First-principles data

With PBE, we obtain for HgZnTe2 (space group P63mc) (remark: without LO-TO splitting) a highest zone-center phonon frequency of 177 cm-1.